- Cu8Ru (I4/mmm, no. 139): LDA near-Fermi-level density of states (DOS, window half-width ≈ 0.2 eV) 0.654 states/eV per atom
- CrV2S6 (C2/m, no. 12): r²SCAN+D3(BJ) (remark: doubtful) near-Fermi-level density of states (DOS, window half-width ≈ 0.2 eV) 0.419 states/eV per atom
- Ti2CuAl (Pmmm), +3% biaxial strain in the (001) plane: PBEsol near-Fermi-level density of states (DOS, window half-width ≈ 0.2 eV) 0.836 states/eV per atom, strain energy 18.08 meV/atom, average of the two in-plane principal stresses (tension taken as positive) 6.530 GPa
- LuNiGa2 (Cmcm): PBEsol (remark: doubtful: the average over energy may be far from the value at the Fermi level itself, and can even change the other way) near-Fermi-level density of states (DOS, window half-width ≈ 0.2 eV) 0.377 states/eV per atom
- Heusler MnCo2Sn, +0.5% isotropic strain within the (111) plane: HSE06 near-Fermi-level density of states (DOS, window half-width ≈ 0.2 eV) 0.580 states/eV per atom, spin polarization ratio near the Fermi energy -51.88 %, maximum spin magnetic moment on a single atom 3.815 μB; vs lab value: unstrained MnCo2Sn (L2_1, Fm-3m): ordered moment = 3.6 μB (for Mn)
- TiW2NiSi4 (Pm, no. 6), +2.4% [010] uniaxial strain: PBEsol near-Fermi-level density of states (DOS, window half-width ≈ 0.2 eV) 0.695 states/eV per atom, strain energy 2.063 meV/atom, longitudinal stress in uniaxial tension (+) or compression (−) 2.533 GPa
- Mn2Ga2Si (P-3m1, no. 164), under biaxial strain of -3% in the (0001) plane, other dimensions fixed: PBEsol near-Fermi-level density of states (DOS, window half-width ≈ 0.2 eV) 0.660 states/eV per atom, spin polarization ratio near the Fermi energy 14.00 %, maximum spin magnetic moment on a single atom 1.599 μB, MAE (positive for easy axis) 0.125 meV/atom, magnetocrystalline anisotropy energy density (positive for an easy axis) 1.540 MJ/m³, atomic orbital magnetic moment (most magnetic element) 0.023 μB
- Nb4TaC5 (I4/m, no. 87): r²SCAN+SOC near-Fermi-level density of states (DOS, window half-width ≈ 0.2 eV) 0.345 states/eV per atom
- BiTe2 (C2/m): PBEsol near-Fermi-level density of states (DOS, window half-width ≈ 0.2 eV) 0.440 states/eV per atom
- SnGe2S4Te2 (Cm, no. 8), at the lattice parameters of Ti2SnS4Te2: r2SCAN near-Fermi-level density of states (DOS, window half-width ≈ 0.2 eV) 0.212 states/eV per atom
- Mn2FeIr2CoAl2 (P-4m2, no. 115): PBEsol+SOC near-Fermi-level density of states (DOS, window half-width ≈ 0.2 eV) 0.723 states/eV per atom, maximum spin magnetic moment on a single atom 2.812 μB, max. abs. orbital moment on a single atom 0.079 μB
- ditungsten trinitride (P6_3/mmc, no. 194), pressurized to 6 GPa: vdW-DF3-opt1 near-Fermi-level density of states (DOS, window half-width ≈ 0.2 eV) 0.392 states/eV per atom
- Ta4ZnGaC2 (P-6m2): LDA near-Fermi-level density of states (DOS, window half-width ≈ 0.2 eV) 0.356 states/eV per atom
- BaPtGe2 (R-3m, no. 166): r2SCAN near-Fermi-level density of states (DOS, window half-width ≈ 0.2 eV) 0.349 states/eV per atom, average Fermi velocity 6.351 10⁵ m/s
- Cu5Ga (Cmmm, no. 65): PBEsol+SOC near-Fermi-level density of states (DOS, window half-width ≈ 0.2 eV) 0.319 states/eV per atom
- TiNiCuAl (P-3m1, no. 164), at the lattice parameters of HfNiCuAl: PBEsol near-Fermi-level density of states (DOS, window half-width ≈ 0.2 eV) 0.566 states/eV per atom